Simulation summary

trigonal Cd₃BeS₂Se₂ (#156) by GLLB-SC → mean electron mass 0.17 electron masses